First-principles data

| Compound | System | Theory | Remark | Result |
|---|---|---|---|---|
| clean (0001) facet of Ru | reaction HfCp(NMe2)3 → C11H22HfN3* + H* (by C-H scission; HfCp(NMe2)3 = (cyclopentadienyl)tris(dimethylamido)hafnium) at a full inhibitor layer of 1,3-dimethylimidazol-2-ylidene (bound by IMe → C5H7N2* + ½ H2; 3.8 per nm²), less one molecule per cell,, 1.57 nm² periodic slab, gas held at 10 Pa | transition-state theory on rev-vdW-DF2//r2SCAN+rVV10 | not checked against measurements; a product has no bond to the surface, and might desorb; assumes that the H is carried off; with estimated vibrations | log10 of the net rate per site in s⁻¹, ignoring competing reactions (150 °C) -12.7; log10 of the net rate per site in s⁻¹, ignoring competing reactions (250 °C) -11.6; log10 of the net rate per site in s⁻¹, ignoring competing reactions (350 °C) -10.9 |
| a-Al2O3 with an OH site density of 7.2 sites/nm² | reaction O-[C3H9Si]* + MoO2Br2 → O-MoO2Br* + [C3H9Si]Br at a full inhibitor layer of (dimethylamino)trimethylsilane (bound by SiMe3(NMe2) + H* → SiC3H9* + C2H7N; 2.7 per nm²), less one molecule per cell,, 1.11 nm² periodic slab, gas held at 10 Pa | transition-state theory on r2SCAN+rVV10 | not checked against measurements; one patch of a glass that a learned potential made; the slab has a lower form; with estimated vibrations | log10 of the net rate per site in s⁻¹, ignoring competing reactions (250 °C) -2.7; log10 of the net rate per site in s⁻¹, ignoring competing reactions (400 °C) -1.8; log10 of the net rate per site in s⁻¹, ignoring competing reactions (550 °C) -1.5 |
| a-SiO2 with an OH site density of 4.1 sites/nm² | reaction O-H* + MoCl5 → O-MoCl4* + HCl at a full inhibitor layer of pinacolborane (bound by HBpin + H* → BC6H12O2* + H2; 2.8 per nm²), less one molecule per cell,, 1.45 nm² periodic slab, gas held at 10 Pa | transition-state theory on r2SCAN+rVV10 | not checked against measurements; one patch of a glass that a learned potential made; the slab has a lower form; with estimated vibrations | log10 of the net rate per site in s⁻¹, ignoring competing reactions (250 °C) -3.2; log10 of the net rate per site in s⁻¹, ignoring competing reactions (400 °C) -2.7; log10 of the net rate per site in s⁻¹, ignoring competing reactions (550 °C) -2.3 |
| bare W(110) | reaction Hf(NMe2)4 → C8H23HfN4* + H* (by C-H scission; Hf(NMe2)4 = tetrakis(dimethylamido)hafnium) at a full inhibitor layer of butylphosphonic acid (bound by BuPO3H2 → PC4H10O3* + ½ H2; 5.4 per nm²), less one molecule per cell,, 1.48 nm² cell, gas at 10 Pa | transition-state theory on rev-vdW-DF2//r2SCAN+rVV10 | not checked against measurements; from a constrained structure, not a true saddle; the final products' energy is unknown; the reference layer relaxed to a lower form; with estimated vibrations | log10 of the net rate per site in s⁻¹, ignoring competing reactions (150 °C) -53.3; log10 of the net rate per site in s⁻¹, ignoring competing reactions (250 °C) -44.4; log10 of the net rate per site in s⁻¹, ignoring competing reactions (350 °C) -38.4 |